Calculated properties

Sr2RhPd3Ga4 (P-4m2); r2SCAN meta-GGA; density of states at the Fermi level: 0.40 per eV per atom